Task: estimate the r²SCAN+rVV10 result for Sb2As (P-3m1).
Answer: modulus of elasticity in shear 34 GPa and E-modulus 87 GPa

Task: estimate the r²SCAN result for MgCdS2 (P-4m2).
Answer: E_form -1.2 eV atom⁻¹

Q: What does r²SCAN give for the cesium indium aluminum selenide Cs2InAlSe4 (C2/c) (temperature: 300)?
A: The r2SCAN-BTE phonon thermal conductivity at 300 K, maximised over all directions is 0.58 W m-1 K-1, the κL (avg., isotopically pure, 300 K, r2SCAN-BTE) is 0.49 W m-1 K-1, the r2SCAN BTE 4ph share of heat-carrying phonon scattering at T = 300 K is 15.8 %, the r2SCAN BTE mean free path Λ50 at 50% thermal conductivity accumulation at 300 K is 23.2 nm, the κ_lat along the a axis at 300 K from the phonon Boltzmann equation in r2SCAN is 0.58 W m-1 K-1 and the κL along b at 300 K (r2SCAN, phonon BTE) is 0.57 W m-1 K-1.

Task: estimate the r²SCAN result for the copper iron aluminum sulfide CuFe4AlS8 (R3m).
Answer: bulk elastic modulus 78 GPa

Task: estimate the r²SCAN+rVV10 result for TlNbI3Br3 (R3).
Answer: average volume per atom 37 Å^3/atom

Q: What does r²SCAN give for a (001) slab of Hf2Nb9Tc intermetallic (Pmm2)?
A: The surface energy σ is 2.2 J m-2.

Task: estimate the G0W0 with spin-orbit coupling result for Ca2InGa2GeSi2O12F (P21/m).
Answer: theoretical bandgap 6.3 eV

Q: What does r²SCAN give for the lithium copper sulfide Li3CuS8 (Pc)?
A: The average interband ε2 from 800 to 2500 nm is 8.8, the mean absorption cross section per unit volume of a small sphere in water at wavelengths from 700 to 1350 nm is 16.1 μm² per μm³ and the mean absorption cross section per unit volume of a small sphere in water at wavelengths from 400 to 700 nm is 8.4 μm² per μm³.

Q: What does HSE06 give for CaHf6TiCo6PtSb7As (R3m) (temperature: 300)?
A: The fraction of the scattering of heat-carrying phonons arising from four-phonon (4ph) processes in an HSE06 Boltzmann transport calculation at 300 K is 2.7 % and the phonon mean free path at 50% cumulative lattice thermal conductivity at 300 K (BTE, HSE06) is 50.8 nm.

Task: estimate the evGW0 from r²SCAN result for the lithium beryllium aluminum sulfide LiBe2AlS4 (P21/c).
Answer: minimum direct band gap (evGW0) 5.89 eV

Task: estimate the r²SCAN result for the thallium uranium oxide Tl6UO12 (R-3) (temperature: 300).
Answer: c-axis lattice thermal conductivity at 300 K from the Boltzmann transport equation with r2SCAN 2.77 W m-1 K-1

Task: estimate the r²SCAN result for the vanadium molybdenum selenide V3Mo7Se18 (R-3m) (remark: the magnetic order is undecided).
Answer: total magnetic moment per atom 0.1 Bohr magnetons per atom

Task: estimate the r²SCAN result for the yttrium zirconium nitride YZrN2 (Fd-3m).
Answer: polarization-dependent reflectance difference (555 nm) 0 points

Task: estimate the PBEsol, with the gap widened to HSE06's result for Ba2CuBi (Fm-3m) (carriers: electrons).
Answer: ion-clamped dielectric constant (Eg increased to the HSE06 value) 26.8 and static dielectric constant ε0 with a scissor correction to the HSE06 gap 45.6

Task: estimate the r²SCAN+U result for the strontium calcium vanadium oxide SrCaV4O8 (C2).
Answer: largest atom-resolved magnetic moment 1.48 μB, net magnetization 0.00 T and min(E_non-FM) − EFM -54 meV per magnetic atom

Task: estimate the r²SCAN result for the (112) surface of LuMgAu2Sn2 (P-4m2).
Answer: work function φ 4.2 eV

Q: What does HSE06+D3, of the electrons alone, at long wavelengths give for Ca2TeBr2 (R3m)?
A: The refr. index is 1.991 and the n_max − n_min is 0.136.

Task: estimate the HSE06 result for KSe2 (Cmc21).
Answer: theoretical bandgap 1.1 eV

Q: What does r²SCAN with the gap of HSE06, with independent particles give for LaSi3O2 (P-3m1)?
A: The k (film, λ = 365 nm) is 0.87 and the optical constant n of the film at a wavelength of 365 nm is 3.93.

Q: What does r²SCAN give for the potassium lanthanum oxide K3La2O4 (P-3m1)?
A: The modulus of elasticity in shear is 13 GPa and the E-modulus is 35 GPa.

Q: What does r²SCAN give for the calcium gold nitride Ca3AuN (R-3c)?
A: The E_form is -0.8 eV atom⁻¹.

Q: What does r²SCAN+rVV10 give for AlSi2P (R3m)?
A: The mass per unit volume is 2.32 g cm⁻³, the decomposition energy ΔEd (compound minus competing phases) is 81 meV per atom and the cohesive energy of the solid is 4.51 eV atom⁻¹.

Q: What does r²SCAN give for KLiO2 (P4/nmm)?
A: The total magnetic moment per atom is 0.0 Bohr magnetons per atom.

Q: What does HSE06 give for CdAl2SiN4 (Cmc21)?
A: The theoretical bandgap is 3.6 eV.